Calculated properties

1. bare Ru(0001), reaction Hf(NO3)4 → HfN4O12* (with its ring open) at a full inhibitor layer of butanethiol (bound by BuSH → C4H9S* + ½ H2; 5.7 per nm²), less one molecule per cell,, 1.57 nm² cell, gas at 10 Pa: transition-state theory on optB88-vdW//r2SCAN+rVV10 (remark: not checked against measurements; from a constrained structure, not a true saddle; the inhibitors move aside, over an unknown barrier; the top may be a constrained point on the way into the layer; with estimated vibrations) lg(k_rev/s⁻¹), T = 250 °C 2.5
2. bare amorphous Al2O3 surface, HfCl4 adsorbed on a full inhibitor layer of aniline (bound by aniline → C6H6N* + H*; 2.7 per nm²), 1.11 nm² cell: transition-state theory on r2SCAN+rVV10 (remark: not checked against measurements; one patch of a glass that a learned potential made; with estimated vibrations) Arrhenius activation energy of molecular desorption at 250 °C 1.18 eV, log10 of the desorption prefactor of the molecularly adsorbed species in s⁻¹ at 250 °C 18.6, log10 of the rate constant for non-dissociative desorption in s⁻¹ at 150 °C 4.6, log10 of the rate constant for non-dissociative desorption in s⁻¹ at 250 °C 7.3, log10 of the rate constant for non-dissociative desorption in s⁻¹ at 350 °C 9.1
3. bare TiN(100), reaction Mo(cht)(CO)3 → Mo(cht)(CO)2* + CO* (Mo(cht)(CO)3 = tricarbonyl(cycloheptatriene)molybdenum) at a full inhibitor layer of acetylacetone (enol) (bound by Hacac → C5H7O2* + ½ H2; 3.4 per nm²), 1.78 nm² cell, gas at 10 Pa: transition-state theory on r2SCAN+rVV10 (remark: not checked against measurements; from a constrained structure, not a true saddle; with estimated vibrations) log10 of the reactive sticking coefficient at 250 °C -42.1
4. chlorinated monoclinic HfO2(-111), with 2.3 terminal Cl and 6.9 bridging Cl per nm², reaction Ru(dmbd)(CO)3 → Ru(dmbd)(CO)2* + CO (Ru(dmbd)(CO)3 = tricarbonyl(2,3-dimethylbutadiene)ruthenium), 1.31 nm² cell: optB88-vdW//r2SCAN+rVV10 (remark: not checked against measurements; includes the strain of a crowded layer) ΔE_rxn (separated reactants → adsorbed products) 0.58 eV, reaction energy between isolated reactants and isolated products 0.82 eV, ΔE_des (gaseous product) 0.24 eV
5. Mo(110), with half a layer of O in threefold hollows (2×1), bis(ethylcyclopentadienyl)ruthenium adsorbed on a full inhibitor layer of butanethiol (bound by BuSH → C4H9S* + ½ H2; 5.0 per nm²), 1.82 nm² cell: r2SCAN+rVV10 minimum molecule–inhibitor H–H distance 2.17 Å, height of the precursor Ru atom above the topmost heavy atom of the undisturbed layer 1.8 Å, net QTAIM (Bader) charge of the adsorbed species 0.01 e
6. bare tungsten(110), reaction CH3S* + H2O → MeSH + OH* at a full inhibitor layer of methanethiol (bound by MeSH → CH3S* + ½ H2; 8.1 per nm²), 1.48 nm² cell: r2SCAN+rVV10 (remark: this method missed its lab check on layers' densities and losses; other bonds change too; the gaseous product is hardly bound there) ΔE_rxn (separated reactants → adsorbed products) 1.04 eV
7. bare copper(111), reaction C6H5S* + H2 → PhSH + H* at a full inhibitor layer of benzenethiol (bound by PhSH → C6H5S* + ½ H2; 5.4 per nm²), 1.48 nm² cell: RPBE//r2SCAN+rVV10 (remark: r2SCAN+rVV10 missed its lab check on layers' densities and losses) ΔE_rxn (separated reactants → adsorbed products) 0.01 eV, reaction energy between isolated reactants and isolated products -1.55 eV, annealed-surface reaction energy, separated reactants to separated products -2.39 eV, ΔE_des (gaseous product) -1.56 eV
8. amorphous SiO2 with 4.1 OH per 100 Å² of surface, reaction C2H6ClSi* + H2 → C2H7ClSi + H* at a full inhibitor layer of dichlorodimethylsilane (bound by SiMe2Cl2 + H* → SiC2H6Cl* + HCl; 2.8 per nm²), 1.45 nm² cell, gas at 10 Pa: transition-state theory on r2SCAN+rVV10 (remark: this method missed its lab check on layers' densities and losses; one patch of a glass that a learned potential made; the slab has a lower form) Arrhenius activation energy of the reaction from the adsorbed state at 250 °C 2.51 eV, log10 of the prefactor of the reaction from the adsorbed state in s⁻¹ at 250 °C 9.9, log10 of the surface reaction rate constant relative to the adsorbed state, k in s⁻¹, T = 250 °C -14.3, lg(k_rev/s⁻¹), T = 250 °C -2.1, log10 of the reactive sticking coefficient at 250 °C -27.2
9. amorphous MoO3 with 4.1 OH per nm² (a model of molybdenum's native oxide), tricarbonyl(trimethylenemethane)ruthenium adsorbed on a full inhibitor layer of butylphosphonic acid (bound by BuPO3H2 + OH* → PC4H10O3* + H2O; 3.4 per nm²), less one molecule per cell,, 1.46 nm² cell: rev-vdW-DF2//r2SCAN+rVV10 (remark: not checked against measurements; a structure isn't fully relaxed; one patch of a glass that a learned potential made; the reference layer relaxed to a lower form) molecular E_ads, negative for exothermic adsorption -0.55 eV
10. bare (100) face of TiC, reaction Ru(EtCp)2 → C14H17Ru* + H* (by C-H scission; Ru(EtCp)2 = bis(ethylcyclopentadienyl)ruthenium), 1.21 nm² cell: rev-vdW-DF2//r2SCAN+rVV10 (remark: not checked against measurements) ΔE_rxn (separated reactants → adsorbed products) -0.02 eV